DFT results

GGA-PBEsol run on RhPtAg (space group #129), point defect Ni(Pt), 12.5% Ni substitution finished: average DOS within approximately ±0.4 eV of the Fermi level = 0.972 states/eV per atom
r2SCAN meta-GGA run on Pd4Si (space group #43) finished: average DOS within approximately ±0.4 eV of the Fermi level = 0.446 states/eV per atom
HSEsol run on β-Ta2N, point defect Li(Ta), on 1 of 18 sublattice sites finished: average DOS within approximately ±0.4 eV of the Fermi level = 0.237 states/eV per atom
GGA-PBEsol run on MnCo4Ga3 (space group #166), point defect Fe(Co) (8-fold site), on 1 of 16 sublattice sites (remark: doubtful: the average over energy may be far from the value at the Fermi level itself, and can even change the other way) finished: average DOS within approximately ±0.4 eV of the Fermi level = 0.642 states/eV per atom, electron spin polarization in an energy window around E_F = 33.31 %
vdW-DF2 run on ordered Hf0.5Ti0.5W7 (space group #65) finished: average DOS within approximately ±0.4 eV of the Fermi level = 0.476 states/eV per atom
GGA-PBEsol run on In6GaSn2 (space group #12), point defect V(Sn)^{0}, calculated in a cell of 27 atoms finished: average DOS within approximately ±0.4 eV of the Fermi level = 0.488 states/eV per atom
HISS run on ordered Al0.5Ga0.5 (space group #166), -1.5% biaxial strain in the (0001) plane ({111} of the parent cubic lattice) (remark: doubtful) finished: average DOS within approximately ±0.4 eV of the Fermi level = 0.318 states/eV per atom
GGA-PBEsol run on Pd2P (space group Fm-3m), Zn substituting for Pd, 1 in 16 finished: average DOS within approximately ±0.4 eV of the Fermi level = 0.587 states/eV per atom
r2SCAN meta-GGA run on Ba2Pt6SnGe (space group #12), point defect V(Pt)^{0} (site 1 of 2), calculated in a cell of 30 atoms finished: average DOS within approximately ±0.4 eV of the Fermi level = 0.352 states/eV per atom
HSE12 run on Mg9In2Al (space group #123), point defect Ga(Mg) (site 1 of 4), on 1 of 36 sublattice sites finished: average DOS within approximately ±0.4 eV of the Fermi level = 0.335 states/eV per atom
r2SCAN meta-GGA run on Ti4CoAg3 (space group P4/mmm) finished: average DOS within approximately ±0.4 eV of the Fermi level = 0.921 states/eV per atom, electron spin polarization in an energy window around E_F = 25.08 %, largest on-site spin moment = 1.332 μB
GGA-PBEsol run on YRhAl5 (space group #123), point defect Cd(Al) (12-fold site), 5% Cd substitution finished: average DOS within approximately ±0.4 eV of the Fermi level = 0.271 states/eV per atom
GGA-PBEsol run on Pd4Pt2Ge3 (space group #38) finished: average DOS within approximately ±0.4 eV of the Fermi level = 0.229 states/eV per atom, Hill shear modulus = 49.21 GPa, E_VRH = 136.0 GPa, maximum zone-centre phonon frequency ω_max of the modelled cell = 247.5 cm⁻¹, Poisson's ratio (Voigt–Reuss–Hill average) = 0.382, polycrystalline longitudinal sound velocity = 4.497 km/s
HSE06 hybrid DFT run on Sr2Ag4SbAs3 (space group #115), point defect Sb(i)^{0}, calculated in a cell of 30 atoms finished: average DOS within approximately ±0.4 eV of the Fermi level = 0.189 states/eV per atom
r2SCAN meta-GGA run on LaScGa2 (space group P4/mmm), Li substituting for Ga, 25% Li finished: average DOS within approximately ±0.4 eV of the Fermi level = 0.623 states/eV per atom
r2SCAN meta-GGA run on InBi (space group #129), point defect Hf(In), on 1 of 16 sublattice sites finished: average DOS within approximately ±0.4 eV of the Fermi level = 0.271 states/eV per atom
HSE06 hybrid DFT run on TiPd14Sn (space group P4/mmm), neutral Pd vacancy (site 2 of 5), 32-atom cell finished: average DOS within approximately ±0.4 eV of the Fermi level = 0.674 states/eV per atom
HSE06 hybrid DFT run on HfMn2Pt9 (space group P4/mmm), neutral Mn vacancy, 24-atom cell finished: average DOS within approximately ±0.4 eV of the Fermi level = 0.564 states/eV per atom, electron spin polarization in an energy window around E_F = 7.81 %, total spin magnetic moment of the cell = 16.15 μB, largest on-site spin moment = 4.414 μB
BLYP run on Ti5Ir3 (space group #193), point defect N(i)^{0}, calculated in a cell of 32 atoms finished: average DOS within approximately ±0.4 eV of the Fermi level = 1.046 states/eV per atom
GGA-PBEsol run on L12 CrPt3 (space group Pm-3m), Fe substituting for Pt, 1 in 24 finished: average DOS within approximately ±0.4 eV of the Fermi level = 1.099 states/eV per atom, electron spin polarization in an energy window around E_F = 52.79 %, total spin magnetic moment of the cell = 24.93 μB, largest on-site spin moment = 2.803 μB
r2SCAN meta-GGA run on Ti5NbCN5 (space group #156), point defect C(N)^{0} (site 5 of 5), calculated in a cell of 48 atoms finished: average DOS within approximately ±0.4 eV of the Fermi level = 0.353 states/eV per atom
r2SCAN meta-GGA run on VWTaC3 (space group #156), point defect Ti(V), on 1 of 4 sublattice sites finished: average DOS within approximately ±0.4 eV of the Fermi level = 0.422 states/eV per atom
AM05 run on Ca2Nb3O8 (space group #12), point defect V(O)^{0} (next to 2 Nb), calculated in a cell of 26 atoms finished: average DOS within approximately ±0.4 eV of the Fermi level = 0.293 states/eV per atom
BEEF-vdW run on La2Ni4AsPN2 (space group Amm2) finished: average DOS within approximately ±0.4 eV of the Fermi level = 0.682 states/eV per atom
BLYP run on Ti2Ir3Rh3 (space group P-6m2), Ta substituting for Ti (site 2 of 2), 1 in 6 finished: average DOS within approximately ±0.4 eV of the Fermi level = 0.794 states/eV per atom
vdW-DF-C09 run on ScZrSi (space group #129), point defect Zr(Sc)^{0}, calculated in a cell of 24 atoms finished: average DOS within approximately ±0.4 eV of the Fermi level = 0.820 states/eV per atom
r2SCAN+SOC run on CaPdAlSi2 (space group I-4m2) finished: average DOS within approximately ±0.4 eV of the Fermi level = 0.200 states/eV per atom
HSE06 hybrid DFT run on NiAg8In5 (space group #6), point defect Ni(Ag)^{0} (site 7 of 8), calculated in a cell of 28 atoms finished: average DOS within approximately ±0.4 eV of the Fermi level = 0.297 states/eV per atom
r2SCAN+rVV10 run on W2TiMoSe8 (space group Pmm2), Te substituting for Se (next to 1 Ti and 2 W), 1 in 16 (remark: doubtful: the average over energy may be far from the value at the Fermi level itself, and can even change the other way) finished: average DOS within approximately ±0.4 eV of the Fermi level = 0.292 states/eV per atom
optB86b-vdW run on TiB2 (space group #164), point defect Zr(Ti), on 1 of 18 sublattice sites finished: average DOS within approximately ±0.4 eV of the Fermi level = 0.141 states/eV per atom
GGA-PBEsol run on AgRh5Se8 (space group #216), point defect Te(Se) (next to 4 Rh), 3.12% Te substitution finished: average DOS within approximately ±0.4 eV of the Fermi level = 0.523 states/eV per atom
HSE06 hybrid DFT run on cubic perovskite BaNbO3, point defect Gd(Ba), on 1 of 8 sublattice sites finished: average DOS within approximately ±0.4 eV of the Fermi level = 0.188 states/eV per atom, largest on-site spin moment = 6.928 μB